First-principles data

Formula & Space group & System & Functional & Remark & Result \\
\hline
Sn2ZrTiO6 & P4mm & - & DFT-LDA & - & lowest optical phonon at the zone centre (negative if imaginary) -74.56 cm⁻¹; mean electronic relative permittivity 7.146; long-wavelength refractive index (mean over directions) 2.673 \\
tetragonal AlGa$_{2}$As$_{3}$ & I$\bar{4}$m2 & - & HSE06@PBE & - & calculated band gap 1.3 eV \\
monoclinic Co$_{4}$B$_{3}$ & C2/c & - & DFT (PBEsol) & - & net moment 0.2 μB per atom \\
rhombohedral Ca$_{2}$P & R$\bar{3}$m & biaxially strained by -1% in the (0001) plane & DFT-LDA & - & volume 32 Å³ per atom \\
rhombohedral Ti$_{2}$NiZnO$_{6}$ & R3 & - & DFT (PBE) & doubtful & hole mass (harmonic mean over directions) 4.211 m_e \\
orthorhombic NiPdCoFe & Pmm2 & - & DFT (PBE) & - & volume 12 Å³ per atom \\
CaCO3 & Pnma & -1% uniaxial strain along [001] & DFT (PBE) & - & mean electron mass 1.42 electron masses \\
cubic GeOSe & P2$_{1}$3 & - & DFT (PBEsol) & - & lowest optical phonon at the zone centre (negative if imaginary) 41.41 cm⁻¹ \\
LiZnVO4 & P4122 & - & PBE+U & - & volume 11 Å³ per atom \\
trigonal ordered Mo$_{0.5}$W$_{0.5}$AlN$_{2}$ & P3m1 & uniaxial strain ∥ [0001]: -0.75% & DFT (PBE) & - & calculated band gap 0.0 eV \\
hexagonal Mo$_{2}$TaC$_{3}$ & P$\bar{6}$m2 & uniaxial strain ∥ [0001]: -0.8% & DFT (PBE) & - & density of states within about 0.4 eV of the Fermi level 0.400 states/eV per atom; energy relative to the unstrained cell 1.624 meV/atom; uniaxial stress, positive in tension -6.098 GPa \\
Ga2ScAlO6 & P1 & +1% biaxial strain in the (100) plane & DFT (PBEsol) & - & lattice constant a 6.146 Å; lattice constant b 6.393 Å; lattice constant c 6.718 Å; density 4.689 g/cm³; mean distance to the nearest neighbour 1.861 Å; shortest distance from Al to its first shell of neighbours 1.767 Å \\
Bi$_{2}$SeTe$_{2}$ & - & sheet & hybrid DFT (HSE06) & - & ionization potential 5.9 eV \\
LiNbO3-type TaLiO$_{3}$ & - & uniaxial strain ∥ [0001]: -1.6% & PET-OMat-S (machine-learned potential) & - & energy relative to the unstrained cell 1.778 meV/atom; uniaxial stress, positive in tension -3.337 GPa \\
orthorhombic Na$_{3}$Cl$_{2}$Br & Immm & - & DFT (PBE) & - & shear modulus (Hill average) 13.23 GPa; Young's modulus (Hill average) 33.19 GPa \\
Sc3InN4 & C2/m & +1% biaxial strain in the (001) plane & DFT (PBEsol) & - & energy relative to the unstrained cell 2.838 meV/atom; mean in-plane stress, positive in tension 3.944 GPa \\